Simulation summary

rhombohedral perovskite AlLaO3, Zn incorporated on the Al sublattice (Zn(Al)), lowest-energy configuration for each charge state; DD-r2SCAN (remark: not checked against measurements); transition level above valence band (+1/0) 0.77 eV
luzonite AlGa3As4, Pt incorporated on the Ga sublattice (Pt(Ga)), chemically ordered alloy; HSE06 (remark: spin-orbit coupling matters here, and is left out; less sure for a partly filled d or f shell); transition level above valence band (+1/0) 0.29 eV; transition level below conduction band (+1/0) 1.38 eV; transition level above valence band (0/-1) 0.80 eV; transition level below conduction band (0/-1) 0.87 eV; transition level above valence band (-1/-2) 1.30 eV; transition level below conduction band (-1/-2) 0.38 eV
cubic BAs in F-43m, Si on B's site next to a vacancy of B, in its lowest form at each charge; DD-r2SCAN (remark: the spin is unsure; not checked against measurements); transition level above valence band (0/-1) 0.78 eV; pressure coefficient of the transition level's height above the valence band (0/-1) -2 meV/GPa; pressure coefficient of the transition level's depth below the conduction band (0/-1) -4 meV/GPa
normal-density amorphous SiO2 prepared by bond switching with a single Mo interstitial, cell average, taking the minimum-energy configuration from each cell; HSE06 on r2SCAN geometries (remark: not checked against measurements; the glass is a bond-switching model); transition level above valence band (+3/+2) 0.69 eV; transition level above valence band (+2/+1) 3.20 eV; transition level above valence band (+1/0) 4.64 eV
ZrHfO4 in Cmmm, Be incorporated on the Zr sublattice (Be(Zr)); r2SCAN with HSE06 band edges (remark: the host's gap may be too narrow; the carriers probably lie mostly on the host's atoms); transition level above valence band (+3/+2) 0.70 eV; transition level below conduction band (+3/+2) 4.60 eV
ZnO, Ni incorporated on the Zn sublattice (Ni(Zn)), total magnetic moment 3 μB for q = +1 and 2 μB for q = 0; r2SCAN (remark: this method missed its lab check); transition level above valence band (+1/0) 0.55 eV; transition level below conduction band (+1/0) 0.71 eV; vs measured: ZnO (P63mc): defect level below the conduction band 0.036 eV (single crystal, for Ni, donor, Ni 7.0e17 cm-3, Hall effect vs temperature)
rhombohedral TiBaO3 in R3m, Ca incorporated on the Ba sublattice (Ca(Ba)); r2SCAN with HSE06 band edges (remark: the carriers may be the host's own; a charge may not be stable; the host's gap is unsure; the carriers probably lie mostly on the host's atoms); transition level above valence band (+2/0) 0.61 eV; transition level below conduction band (+2/0) 3.35 eV
GaAl3P4 in P-43m, Bi on Al's site, an ordered alloy; G₀W₀@r2SCAN + r2SCAN relaxation energies (remark: spin-orbit coupling matters here, and is left out; not converged with the cell's size; not checked against measurements); transition level above valence band (+2/+1) 0.81 eV; transition level above valence band (+1/0) 1.39 eV
corundum (Al2O3), Al self-interstitial (Al(i)), M_tot = 1 μ_B at q = 0, M_tot = 0 μ_B at q = -1, metastable state at q = -1; HSE06; transition level above valence band (0/-1) 7.43 eV; transition level below conduction band (0/-1) 0.69 eV
Si replacing one Ge atom in isolated 1L puckered GeSe; HSE06 (remark: an unsure charge correction; a charge is only barely stable; such values missed their lab check); transition level above valence band (0/-2) 1.84 eV; transition level below conduction band (0/-2) 0.07 eV; transition level relative to the vacuum level (0/-2) -3.27 eV
cubic Zn3MgSe4 in P-43m, Sn incorporated on the Se sublattice (Sn(Se)), chemically ordered alloy; r2SCAN with HSE06 band edges (remark: a charge may not be stable; the host's gap may be too narrow); transition level above valence band (+3/+2) 0.69 eV; transition level below conduction band (+3/+2) 1.95 eV; transition level above valence band (+2/+1) 0.80 eV; transition level below conduction band (+2/+1) 1.84 eV
monoclinic ZrO2, Mg incorporated on the Zr sublattice (Mg(Zr)), total magnetic moment 1 μB for q = -1 and 0 μB for q = -2; HISS (remark: one charge is never the lowest (negative U); this method missed its lab check); transition level above valence band (-1/-2) 1.63 eV; transition level below conduction band (-1/-2) 4.50 eV
an extra Ge atom in amorphous Ta2O5, mean over cells' lowest sites; DD-PBE0 on r2SCAN geometries (remark: not checked against measurements; a learned potential made the glass; a charge between them is left out, as it didn't stay on the guest); transition level above valence band (+4/+2) 3.18 eV
α-quartz SiO2 in P3221, As on Si's site next to C on O's site, net spin 1 μB at charge +2 and 0 μB at charge +1; HISS (remark: it has rearranged away from the named sites; the same atoms are lower as another defect; this method missed its lab check); transition level above valence band (+2/+1) 1.49 eV; transition level below conduction band (+2/+1) 7.48 eV
zinc-blende InP in F-43m, Na on In's site, net spin 1 μB at charge -1 and 0 μB at charge -2; DD-r2SCAN; transition level above valence band (-1/-2) 0.56 eV; transition level below conduction band (-1/-2) 0.92 eV
Mg_ad on free-standing ML 2H-MoSe2; r2SCAN+rVV10 with spin–orbit coupling (remark: such values missed their lab check); transition level above valence band (+2/+1) -0.70 eV; transition level below conduction band (+2/+1) 2.16 eV; transition level relative to the vacuum level (+2/+1) -6.18 eV; transition level above valence band (+1/0) 0.80 eV; transition level below conduction band (+1/0) 0.66 eV; transition level relative to the vacuum level (+1/0) -4.68 eV
Mg3CdTe4 in P-43m, interstitial Au, an ordered alloy; G₀W₀@r2SCAN + r2SCAN+rVV10 relaxation energies (remark: a lower state may be missing; spin-orbit coupling matters here, and is left out; less sure for a partly filled d or f shell; the host's gap may be too narrow; not converged with the cell's size; not checked against measurements); transition level above valence band (+1/-1) 2.29 eV
MgZnO2 in Pmc21, W on Mg's site, an ordered alloy; r2SCAN with HSE06 band edges (remark: spin-orbit coupling matters here, and is left out; less sure for a partly filled d or f shell; an unsure finite-size correction; the host's gap may be too narrow); transition level above valence band (+4/+3) 1.28 eV; transition level below conduction band (+4/+3) 2.59 eV; transition level above valence band (+3/+2) 1.89 eV; transition level below conduction band (+3/+2) 1.98 eV
cubic AlGa3P4 in P-43m, Sr incorporated on the Al sublattice (Sr(Al)), chemically ordered alloy; r2SCAN with HSE06 band edges (remark: this method missed its lab check); transition level above valence band (0/-1) 0.75 eV; transition level below conduction band (0/-1) 1.54 eV
wurtzite BeO, interstitial Cr (Cr(i)); r2SCAN with HSE06 band edges (remark: a lower state may be missing; less sure for a partly filled d or f shell; a charge may not be stable; an unsure finite-size correction; the carriers may be the host's own; the host's gap may be too narrow); transition level above valence band (+4/+3) 0.25 eV; transition level below conduction band (+4/+3) 9.31 eV
4H-SiC in P63mc, F on C's site next to Ga on Si's site, in its lowest form at each charge; r2SCAN (remark: not checked against measurements); transition level above valence band (+2/0) 1.17 eV; pressure coefficient of the transition level's height above the valence band (+2/0) 3 meV/GPa; pressure coefficient of the transition level's depth below the conduction band (+2/0) -1 meV/GPa
c-BN, vacant B site (Va(B)), total magnetic moment 2 μB for q = -1 and 1 μB for q = -2; r2SCAN (remark: this method missed its lab check); transition level above valence band (-1/-2) 2.36 eV; transition level below conduction band (-1/-2) 2.64 eV
Ca on W's site in free-standing monolayer 2H-WSe2; rev-vdW-DF2 (remark: such values missed their lab check); transition level above valence band (+1/0) -0.12 eV; transition level below conduction band (+1/0) 1.72 eV; transition level relative to the vacuum level (+1/0) -5.43 eV; transition level above valence band (0/-1) 0.72 eV; transition level below conduction band (0/-1) 0.88 eV; transition level relative to the vacuum level (0/-1) -4.60 eV
MgO, vacancy–Al complex (Va(Mg)–Al(Mg)), lowest-energy configuration for each charge state; HSEsol (remark: not checked against measurements); transition level above valence band (0/-1) 0.68 eV; pressure coefficient of the transition level's height above the valence band (0/-1) 4 meV/GPa; pressure coefficient of the transition level's depth below the conduction band (0/-1) 60 meV/GPa
monoclinic HfO2 in P21/c, La on Hf's site next to interstitial Cu, in its lowest form at each charge; DD-r2SCAN (remark: not checked against measurements); transition level above valence band (+1/0) 3.23 eV; pressure coefficient of the transition level's height above the valence band (+1/0) -20 meV/GPa; pressure coefficient of the transition level's depth below the conduction band (+1/0) 28 meV/GPa
diamond-cubic Ge in Fd-3m, Tc on Ge's site, net spin 1 μB at charge 0 and 0 μB at charge -1; HISS (remark: this method missed its lab check); transition level above valence band (0/-1) 0.33 eV; transition level below conduction band (0/-1) 0.74 eV
diamond cubic Si in Fd-3m, Au on Si's site next to interstitial Si, net spin 1 μB at charge 0 and 0 μB at charge -1, in a metastable form at charge -1; HISS (remark: it has rearranged away from the named sites; one charge is never the lowest (negative U); this method missed its lab check); transition level above valence band (0/-1) 1.42 eV; transition level below conduction band (0/-1) 0.01 eV
beta-Si3N4, C–B complex (C(N)–B(Si)), 3-coordinate N site, mean N–Si bond length 1.73 Å, spin-only moments 0 μB (charge +2) and 1 μB (charge +1); HSE06; transition level above valence band (+2/+1) 0.15 eV; transition level below conduction band (+2/+1) 5.62 eV
an extra Y atom in amorphous SiOCN with 11% H, mean over cells' lowest sites; HSE06 on r2SCAN geometries (remark: not checked against measurements; the glass is a bond-switching model); transition level above valence band (+3/+1) 1.67 eV
InSb, Re incorporated on the In sublattice (Re(In)); DD-RSH-CAM (remark: an unsure finite-size correction; spin-orbit coupling matters here, and is left out; less sure for a partly filled d or f shell; this method missed its lab check); transition level above valence band (+1/0) 0.15 eV; transition level below conduction band (+1/0) 0.29 eV
InAlP2 in P-4m2, Ba on In's site; DD-RSH-CAM (remark: a charge may not be stable; this method missed its lab check); transition level above valence band (+1/0) 0.66 eV; transition level below conduction band (+1/0) 1.72 eV; transition level above valence band (0/-1) 0.79 eV; transition level below conduction band (0/-1) 1.59 eV
cubic Zn4SeS3 in P-43m, Nb incorporated on the Zn sublattice (Nb(Zn)), chemically ordered alloy; G₀W₀@r2SCAN + r2SCAN relaxation energies (remark: less sure for a partly filled d or f shell; an unsure finite-size correction; the host's gap may be too narrow; not converged with the cell's size; not checked against measurements); transition level above valence band (+3/+2) 0.57 eV